Relaxed structures from a DFT study of Ni(CH2CHCH2)(CH2CCH2) adsorbed on Ni-terminated δ-Ni2Si(100) (axes b < a < c) precovered with 8.6 SiCl per nm²

They can include metastable forms and reference structures, such as a clean host or a free molecule. Learned potentials proposed many of the starting structures, and made any amorphous part.

A slab (C6Cl9H9Ni49Si33), relaxed in rev-vdW-DF2 with the first 32 atoms held:
106
Lattice="10.2355 0 0 -0.551 10.2207 0 0 0 27.5" pbc="T T F"
Ni 0.311 1.679 6
Ni 7.85 4.234 6
Ni 5.154 6.789 6
Ni 2.457 9.344 6
Ni 4.737 0.949 6.646
Ni 2.041 3.504 6.646
Ni 9.58 6.059 6.646
Ni 6.883 8.614 6.646
Si 9.008 0.055 6.872
Si 6.311 2.61 6.872
Si 3.615 5.165 6.872
Si 0.918 7.72 6.872
Si 2.542 1.332 7.232
Si -0.155 3.887 7.232
Si 7.384 6.443 7.232
Si 4.687 8.998 7.232
Ni 8.507 2.226 7.459
Ni 5.81 4.782 7.459
Ni 3.114 7.337 7.459
Ni 0.417 9.892 7.459
Ni 6.777 0.401 8.104
Ni 4.081 2.956 8.104
Ni 1.384 5.511 8.104
Ni 8.923 8.067 8.104
Ni 0.762 2.154 8.508
Ni 8.3 4.709 8.508
Ni 5.604 7.264 8.508
Ni 2.907 9.819 8.508
Ni 9.268 0.329 9.154
Ni 6.571 2.884 9.154
Ni 3.874 5.439 9.154
Ni 1.178 7.994 9.154
Si 4.987 1.214 9.327
Si 2.289 3.767 9.345
Si 7.132 8.877 9.337
Si 9.838 6.33 9.416
Si 8.792 2.501 9.686
Si 6.071 5.079 9.689
Si 3.377 7.609 9.745
Si 0.673 10.17 9.746
Ni 2.802 1.605 9.964
Ni 0.109 4.166 9.991
Ni 7.652 6.721 9.983
Ni 4.945 9.274 9.96
Ni 7.211 0.926 10.59
Ni 4.581 3.416 10.592
Ni 1.785 6.011 10.622
Ni 9.401 8.495 10.626
Ni 7.81 4.185 10.899
Ni 0.344 1.773 11.033
Ni 5.247 6.828 11.024
Ni 2.451 9.342 11.045
Ni 4.704 0.917 11.639
Si 9.07 0.151 11.678
Ni 2.116 3.537 11.684
Si 3.703 5.23 11.675
Ni 6.912 8.693 11.673
Ni 9.49 5.957 11.765
Si 6.296 2.591 11.91
Si 0.924 7.726 11.993
Si 2.492 1.294 12.261
Si -0.032 3.824 12.29
Si 7.32 6.564 12.276
Si 4.653 8.95 12.254
Ni 3.129 7.314 12.396
Ni 0.392 9.904 12.413
Ni 5.873 4.781 12.549
Ni 8.503 2.293 12.573
Ni 6.738 0.424 13.068
Ni 4.099 2.92 13.075
Si 7.978 4.379 13.221
Ni 1.331 5.629 13.209
Ni 9.064 8.004 13.215
Si 7.207 8.898 14.037
Si 4.954 1.179 14.056
Si 2.317 3.841 14.078
Si 3.203 6.372 14.408
Si 9.676 9.902 14.428
Si 8.365 1.14 14.503
Si 4.751 4.589 14.492
Si -0.204 6.506 14.572
Cl 8.435 4.93 15.304
Cl 6.252 7.916 15.605
Cl 1.439 2.899 15.712
Cl 4.172 0.364 15.772
Cl 3.106 7.201 16.315
Cl 0.217 9.791 16.364
Cl 7.873 1.659 16.467
Cl 5.337 4.169 16.451
Cl 0.121 6.574 16.902
H 9.578 3.748 17.563
H 7.666 8.417 17.758
Ni 8.719 6.082 18.399
H 6.084 6.565 18.459
C 9.412 4.183 18.552
C 7.827 7.854 18.679
H -0.373 8.55 18.95
C 8.156 4.281 19.079
C 6.953 6.813 19.075
H 0.066 4.276 19.186
C 9.064 7.917 19.337
C 7.061 3.782 19.62
H 6.159 4.366 19.804
H 7.03 2.723 19.892
H 6.894 6.529 20.128
H 9.173 7.549 20.362

A slab (C6Cl9H9Ni49Si33), relaxed in rev-vdW-DF2 with the first 32 atoms held:
106
Lattice="10.2355 0 0 -0.551 10.2207 0 0 0 27.5" pbc="T T F"
Ni 0.311 1.679 6
Ni 7.85 4.234 6
Ni 5.154 6.789 6
Ni 2.457 9.344 6
Ni 4.737 0.949 6.646
Ni 2.041 3.504 6.646
Ni 9.58 6.059 6.646
Ni 6.883 8.614 6.646
Si 9.008 0.055 6.872
Si 6.311 2.61 6.872
Si 3.615 5.165 6.872
Si 0.918 7.72 6.872
Si 2.542 1.332 7.232
Si -0.155 3.887 7.232
Si 7.384 6.443 7.232
Si 4.687 8.998 7.232
Ni 8.507 2.226 7.459
Ni 5.81 4.782 7.459
Ni 3.114 7.337 7.459
Ni 0.417 9.892 7.459
Ni 6.777 0.401 8.104
Ni 4.081 2.956 8.104
Ni 1.384 5.511 8.104
Ni 8.923 8.067 8.104
Ni 0.762 2.154 8.508
Ni 8.3 4.709 8.508
Ni 5.604 7.264 8.508
Ni 2.907 9.819 8.508
Ni 9.268 0.329 9.154
Ni 6.571 2.884 9.154
Ni 3.874 5.439 9.154
Ni 1.178 7.994 9.154
Si 4.985 1.207 9.32
Si 2.296 3.768 9.337
Si 9.83 6.325 9.258
Si 7.133 8.885 9.354
Si 8.759 2.515 9.687
Si 6.083 5.05 9.684
Si 3.384 7.602 9.749
Si 0.667 10.173 9.752
Ni 0.1 4.153 9.933
Ni 7.634 6.712 9.939
Ni 2.795 1.6 9.963
Ni 4.945 9.265 9.973
Ni 7.19 0.93 10.6
Ni 4.585 3.392 10.59
Ni 1.82 5.983 10.569
Ni 9.366 8.525 10.576
Ni 0.254 1.75 11.055
Ni 7.81 4.202 11.054
Ni 5.231 6.735 11.057
Ni 2.449 9.327 11.058
Ni 9.571 6.054 11.49
Ni 4.698 0.903 11.631
Ni 2.018 3.507 11.646
Si 8.987 0.148 11.739
Si 3.709 5.147 11.733
Ni 6.888 8.589 11.673
Si 6.284 2.591 11.952
Si 0.927 7.724 11.971
Si 2.451 1.279 12.243
Si -0.206 3.86 12.214
Si 7.357 6.384 12.224
Si 4.639 8.903 12.256
Ni 3.112 7.251 12.386
Ni 0.339 9.879 12.374
Ni 8.404 2.39 12.818
Ni 5.979 4.688 12.855
Ni 4.037 2.932 13.048
Ni 1.198 5.577 13.047
Ni 6.754 0.372 13.072
Ni 9.008 7.864 13.081
Si 4.902 1.139 13.985
Si 2.174 3.814 14.007
Si 7.222 8.807 14.018
Si 7.869 4.238 14.106
Si 9.534 5.974 14.208
Si 2.969 6.283 14.389
Si 9.682 9.674 14.395
Si 8.408 0.945 14.582
Si 4.55 4.532 14.62
Cl 4.003 0.212 15.581
Cl 1.229 2.818 15.564
Cl 6.16 7.907 15.688
Cl 7.614 3.851 16.165
Cl 9.8 6.221 16.278
Cl 2.694 7.061 16.295
Cl 0.319 9.528 16.276
Cl 7.952 0.792 16.734
Cl 4.502 4.014 16.653
H 7.598 6.393 17.773
Ni 6.547 9.044 17.798
H 4.042 8.326 17.901
H 9.088 8.403 18.054
H 6.104 1.948 18.308
C 7.371 7.161 18.514
C 4.953 10.15 18.531
C 4.669 8.829 18.643
C 5.369 1.23 18.67
C 8.193 8.276 18.664
H 4.455 1.631 19.12
H 6.62 6.912 19.266
H 8.697 0.103 19.438
C 7.641 9.354 19.422
H 4.808 8.303 19.593
H 7.008 9.144 20.288

A slab (C6Cl9H9Ni49Si33), relaxed in rev-vdW-DF2 with the first 32 atoms held:
106
Lattice="10.2355 0 0 -0.551 10.2207 0 0 0 27.5" pbc="T T F"
Ni 0.311 1.679 6
Ni 7.85 4.234 6
Ni 5.154 6.789 6
Ni 2.457 9.344 6
Ni 4.737 0.949 6.646
Ni 2.041 3.504 6.646
Ni 9.58 6.059 6.646
Ni 6.883 8.614 6.646
Si 9.008 0.055 6.872
Si 6.311 2.61 6.872
Si 3.615 5.165 6.872
Si 0.918 7.72 6.872
Si 2.542 1.332 7.232
Si -0.155 3.887 7.232
Si 7.384 6.443 7.232
Si 4.687 8.998 7.232
Ni 8.507 2.226 7.459
Ni 5.81 4.782 7.459
Ni 3.114 7.337 7.459
Ni 0.417 9.892 7.459
Ni 6.777 0.401 8.104
Ni 4.081 2.956 8.104
Ni 1.384 5.511 8.104
Ni 8.923 8.067 8.104
Ni 0.762 2.154 8.508
Ni 8.3 4.709 8.508
Ni 5.604 7.264 8.508
Ni 2.907 9.819 8.508
Ni 9.268 0.329 9.154
Ni 6.571 2.884 9.154
Ni 3.874 5.439 9.154
Ni 1.178 7.994 9.154
Si 4.99 1.216 9.325
Si 2.29 3.768 9.335
Si 7.133 8.878 9.334
Si 9.838 6.331 9.43
Si 8.787 2.505 9.684
Si 6.075 5.075 9.685
Si 3.379 7.613 9.738
Si 0.677 10.172 9.737
Ni 2.804 1.605 9.961
Ni 0.104 4.166 9.991
Ni 7.65 6.716 9.989
Ni 4.945 9.276 9.959
Ni 7.215 0.936 10.602
Ni 4.592 3.421 10.602
Ni 1.798 6.009 10.591
Ni 9.397 8.509 10.592
Ni 7.791 4.169 10.932
Ni 0.315 1.738 11.031
Ni 5.216 6.797 11.027
Ni 2.449 9.341 11.048
Ni 4.703 0.917 11.631
Ni 6.856 8.693 11.649
Si 9.051 0.121 11.721
Ni 2.119 3.482 11.651
Si 3.678 5.211 11.717
Ni 9.447 5.914 11.828
Si 6.293 2.589 11.941
Si 0.91 7.714 11.928
Si 2.488 1.269 12.259
Si -0.041 3.774 12.274
Si 7.269 6.55 12.27
Si 4.627 8.946 12.255
Ni 3.106 7.314 12.429
Ni 0.391 9.881 12.445
Ni 8.499 2.278 12.624
Ni 5.866 4.776 12.611
Ni 6.723 0.432 13.085
Ni 4.106 2.907 13.087
Ni 1.417 5.517 13.08
Ni 8.934 8.085 13.082
Si 7.972 4.364 13.313
Si 4.908 1.134 14.058
Si 2.31 3.765 14.09
Si 7.131 8.9 14.067
Si -0.266 6.454 14.151
Si 8.37 1.121 14.549
Si 4.715 4.595 14.53
Si 3.12 6.337 14.451
Si 9.639 9.831 14.464
Cl 8.594 4.992 15.369
Cl 6.173 7.894 15.617
Cl 4.05 0.237 15.695
Cl 1.377 2.819 15.676
Cl 2.708 7.016 16.365
Cl 0.069 9.383 16.388
Cl 7.915 1.716 16.487
Cl 5.348 4.173 16.472
H 8.065 7.636 17.626
Cl 0.043 5.604 18.146
H 6.114 6.362 18.587
C 7.985 7.458 18.696
H 6.32 3.453 18.932
C 6.89 6.773 19.242
H 8.623 8.081 19.332
Ni 8.543 5.652 19.455
C 7.094 3.065 19.595
H 7.01 2.018 19.904
C 8.115 3.789 19.997
H 0.003 3.896 20.232
C 9.259 4.157 20.638
C 7.013 6.323 20.576
H 6.282 5.627 20.99
H 7.561 6.929 21.307
H 9.22 4.473 21.686

A slab (C6Cl9H9Ni49Si33), relaxed in rev-vdW-DF2 with the first 32 atoms held:
106
Lattice="10.2355 0 0 -0.551 10.2207 0 0 0 27.5" pbc="T T F"
Ni 0.311 1.679 6
Ni 7.85 4.234 6
Ni 5.154 6.789 6
Ni 2.457 9.344 6
Ni 4.737 0.949 6.646
Ni 2.041 3.504 6.646
Ni 9.58 6.059 6.646
Ni 6.883 8.614 6.646
Si 9.008 0.055 6.872
Si 6.311 2.61 6.872
Si 3.615 5.165 6.872
Si 0.918 7.72 6.872
Si 2.542 1.332 7.232
Si -0.155 3.887 7.232
Si 7.384 6.443 7.232
Si 4.687 8.998 7.232
Ni 8.507 2.226 7.459
Ni 5.81 4.782 7.459
Ni 3.114 7.337 7.459
Ni 0.417 9.892 7.459
Ni 6.777 0.401 8.104
Ni 4.081 2.956 8.104
Ni 1.384 5.511 8.104
Ni 8.923 8.067 8.104
Ni 0.762 2.154 8.508
Ni 8.3 4.709 8.508
Ni 5.604 7.264 8.508
Ni 2.907 9.819 8.508
Ni 9.268 0.329 9.154
Ni 6.571 2.884 9.154
Ni 3.874 5.439 9.154
Ni 1.178 7.994 9.154
Si 4.988 1.214 9.325
Si 2.289 3.768 9.344
Si 7.132 8.878 9.341
Si 9.838 6.33 9.415
Si 8.791 2.501 9.687
Si 6.071 5.079 9.688
Si 3.377 7.609 9.745
Si 0.672 10.17 9.745
Ni 2.802 1.606 9.96
Ni 0.109 4.167 9.986
Ni 7.651 6.722 9.982
Ni 4.945 9.275 9.96
Ni 7.214 0.924 10.593
Ni 4.579 3.417 10.593
Ni 1.785 6.011 10.624
Ni 9.401 8.495 10.629
Ni 7.808 4.185 10.9
Ni 0.347 1.773 11.034
Ni 5.248 6.828 11.026
Ni 2.45 9.342 11.043
Ni 4.7 0.918 11.635
Si 9.075 0.149 11.677
Ni 2.113 3.544 11.686
Si 3.704 5.233 11.674
Ni 6.912 8.692 11.681
Ni 9.486 5.961 11.76
Si 6.292 2.59 11.906
Si 0.922 7.724 11.991
Si 2.491 1.298 12.253
Si -0.038 3.829 12.283
Si 7.318 6.559 12.275
Si 4.651 8.95 12.252
Ni 3.127 7.316 12.396
Ni 0.399 9.903 12.417
Ni 8.501 2.29 12.565
Ni 5.873 4.777 12.553
Ni 6.725 0.428 13.074
Ni 4.094 2.917 13.077
Si 7.977 4.374 13.227
Ni 1.327 5.633 13.214
Ni 9.055 8.01 13.22
Si 7.195 8.906 14.037
Si 4.936 1.173 14.055
Si 2.311 3.838 14.078
Si 3.204 6.361 14.399
Si 9.649 9.911 14.407
Si 8.351 1.156 14.497
Si 4.751 4.577 14.494
Si -0.208 6.523 14.565
Cl 8.461 4.903 15.296
Cl 6.253 7.924 15.613
Cl 1.424 2.915 15.717
Cl 4.145 0.343 15.766
Cl 3.124 7.162 16.322
Cl 0.193 9.824 16.417
Cl 7.9 1.719 16.466
Cl 5.322 4.17 16.461
Cl 0.067 6.557 16.894
H 7.476 9.406 17.627
H 7.343 6.93 17.939
Ni -0.423 8.323 18.255
H 2.176 8.42 18.356
C 7.91 8.935 18.512
C 7.837 7.557 18.682
H 9.585 0.482 19.105
C 1.408 8.657 19.096
C 8.82 9.658 19.342
H 1.435 9.666 19.517
H 8.062 7.098 19.647
C 0.727 7.655 19.732
H 8.952 9.366 20.387
H 9.826 6.083 20.58
C 0.507 6.674 20.58
H 1.272 6.402 21.313

A slab (Cl9Ni48Si33), relaxed in rev-vdW-DF2 with the first 32 atoms held:
90
Lattice="10.2355 0 0 -0.551 10.2207 0 0 0 27.5" pbc="T T F"
Ni 0.311 1.679 6
Ni 7.85 4.234 6
Ni 5.154 6.789 6
Ni 2.457 9.344 6
Ni 4.737 0.949 6.646
Ni 2.041 3.504 6.646
Ni 9.58 6.059 6.646
Ni 6.883 8.614 6.646
Si 9.008 0.055 6.872
Si 6.311 2.61 6.872
Si 3.615 5.165 6.872
Si 0.918 7.72 6.872
Si 2.542 1.332 7.232
Si -0.155 3.887 7.232
Si 7.384 6.443 7.232
Si 4.687 8.998 7.232
Ni 8.507 2.226 7.459
Ni 5.81 4.782 7.459
Ni 3.114 7.337 7.459
Ni 0.417 9.892 7.459
Ni 6.777 0.401 8.104
Ni 4.081 2.956 8.104
Ni 1.384 5.511 8.104
Ni 8.923 8.067 8.104
Ni 0.762 2.154 8.508
Ni 8.3 4.709 8.508
Ni 5.604 7.264 8.508
Ni 2.907 9.819 8.508
Ni 9.268 0.329 9.154
Ni 6.571 2.884 9.154
Ni 3.874 5.439 9.154
Ni 1.178 7.994 9.154
Si 4.984 1.208 9.324
Si 2.296 3.768 9.343
Si 9.831 6.324 9.256
Si 7.133 8.883 9.342
Si 8.76 2.514 9.686
Si 6.084 5.05 9.686
Si 3.383 7.601 9.752
Si 0.666 10.175 9.752
Ni 0.1 4.151 9.938
Ni 7.634 6.711 9.938
Ni 2.795 1.601 9.973
Ni 4.942 9.264 9.973
Ni 7.187 0.931 10.593
Ni 4.588 3.393 10.593
Ni 1.819 5.982 10.566
Ni 9.37 8.525 10.566
Ni 0.249 1.752 11.061
Ni 7.814 4.196 11.053
Ni 5.231 6.731 11.061
Ni 2.437 9.323 11.063
Ni 9.575 6.054 11.484
Ni 4.689 0.897 11.632
Si 8.98 0.144 11.739
Ni 2.011 3.511 11.653
Si 3.706 5.141 11.739
Ni 6.892 8.584 11.652
Si 6.283 2.58 11.96
Si 0.923 7.725 11.983
Si 10.016 3.864 12.227
Si 7.365 6.376 12.227
Si 2.441 1.276 12.253
Si 4.637 8.893 12.253
Ni 3.109 7.241 12.382
Ni 0.322 9.882 12.383
Ni 8.393 2.38 12.842
Ni 5.97 4.676 12.842
Ni 6.738 0.347 13.047
Ni 4.03 2.913 13.047
Ni 1.197 5.581 13.05
Ni 9.003 7.883 13.049
Si 4.915 1.135 14.011
Si 2.166 3.811 14.018
Si 7.184 8.755 14.017
Si 7.867 4.251 14.132
Si 9.531 6.007 14.223
Si 2.974 6.285 14.402
Si 9.611 9.696 14.401
Si 8.3 0.948 14.627
Si 4.546 4.506 14.627
Cl 1.208 2.813 15.553
Cl 6.239 7.744 15.553
Cl 4.11 0.285 15.688
Cl 7.597 3.965 16.172
Cl 9.8 6.291 16.263
Cl 2.783 7.141 16.263
Cl 0.24 9.55 16.262
Cl 7.763 0.867 16.634
Cl 4.495 3.966 16.634
